DFT results

Compound & Case & Theory & Remark & ΔEv relative to wurtzite (anion alignment) [eV] & Conduction band minimum relative to that of the wurtzite phase, anion-aligned [eV] \\
\hline
rock-salt GaN co-doped with 12.5 at.% Zn and 12.5 at.% Zr (cation basis) & stress-free, one quasi-random Ga36Zn6Zr6N48 cell & HSE06 on r2SCAN+rVV10 geometries & not checked against measurements & 0.02 & -0.22 \\